DFT results

initially bare Si(100), with buckled dimers (p(2×2)), after adding 10.2 Cl per nm², one impact of a neutral 35 eV Ar atom, incident along the normal, on a line that passes 1.55 Å from Cl 0.7 Å below the top and 1.81 Å from Cl 1.9 Å below the top, slab at 0 K | r²SCAN (remark: not checked against measurements; a longer run might end differently; one trajectory, not a mean) | E(relaxed slab) + E(departed species at rest) − E(initial slab) − E(free projectile): 4.11 eV